r2SCAN predicts that a (11-20)-oriented surface of Ga3B2NP4 in R3m, No. 160 (3.4 Å thick layer) has a mean nearest-neighbour distance of 1.907 Å, a geometric slab thickness excluding atomic radii of 2.605 Å and a minimum nearest-neighbour distance of 1.827 Å.
r2SCAN gives a (101)-oriented surface of ZnPd3Mg2 in P4/mmm, No. 123 (11.4 Å thick layer) a mean nearest-neighbour distance of 2.633 Å, a geometric slab thickness excluding atomic radii of 10.42 Å and a minimum nearest-neighbour distance of 2.545 Å.
r2SCAN+rVV10 gives a two-dimensional structure of NiCoMnSe3 in P21/m, No. 11 (2 ML) (remark: doubtful) a mean nearest-neighbour distance of 2.369 Å, a thickness excluding van der Waals radii of 9.480 Å and a mean interlayer distance of 6.087 Å.
r2SCAN gives a (110)-oriented surface of MoLuRa2O6 in Fm-3m, No. 225 (5.9 Å thick layer) a mean nearest-neighbour distance of 2.090 Å, a geometric slab thickness excluding atomic radii of 5.189 Å and a minimum nearest-neighbour distance of 1.770 Å.
r2SCAN predicts that a (110)-oriented surface of MnCrVTi in F-43m, No. 216 (6.2 Å thick layer) (remark: doubtful) has a mean nearest-neighbour distance of 2.530 Å, a geometric slab thickness excluding atomic radii of 4.865 Å and a minimum nearest-neighbour distance of 2.497 Å.
r2SCAN gives a (10-10)-oriented surface of RhRu in P-3m1, No. 164 (9.3 Å thick layer) a mean nearest-neighbour distance of 2.596 Å, a geometric slab thickness excluding atomic radii of 7.595 Å and a minimum nearest-neighbour distance of 2.559 Å.
r2SCAN predicts that a (010)-oriented surface of NiMgSi in Pnma, No. 62 (9.9 Å thick layer) has a mean nearest-neighbour distance of 2.396 Å, a geometric slab thickness excluding atomic radii of 8.147 Å and a minimum nearest-neighbour distance of 2.203 Å.
r2SCAN predicts that a (110)-oriented surface of Ni4Pd3Co2 in C2/m, No. 12 (10.2 Å thick layer) has a mean nearest-neighbour distance of 2.445 Å, a geometric slab thickness excluding atomic radii of 9.806 Å and a minimum nearest-neighbour distance of 2.346 Å.
r2SCAN gives a (11-20)-oriented surface of AlCr4GeC2 in P-6m2, No. 187 (5.7 Å thick layer) a mean nearest-neighbour distance of 2.083 Å, a geometric slab thickness excluding atomic radii of 4.404 Å and a minimum nearest-neighbour distance of 1.911 Å.
r2SCAN gives the (110) surface of AuGeP2 in I-42d (5.9 Å film) a mean nearest-neighbour distance of 2.323 Å, a geometric slab thickness excluding atomic radii of 4.338 Å and a minimum nearest-neighbour distance of 2.254 Å.
PBEsol predicts that a (100) thin film of PtTi2 (thickness ≈ 8 Å, Rh substituted for the outermost Pt) has a mean nearest-neighbour distance of 2.605 Å, a thickness excluding van der Waals radii of 6.170 Å and a shortest interatomic distance between a substituted site and the remainder of the film of 2.543 Å.
HSE06 gives a (110)-oriented surface of rock-salt barium polonide (5.0 Å thick layer) a mean nearest-neighbour distance of 3.392 Å, a geometric slab thickness excluding atomic radii of 2.615 Å and a minimum nearest-neighbour distance of 3.392 Å.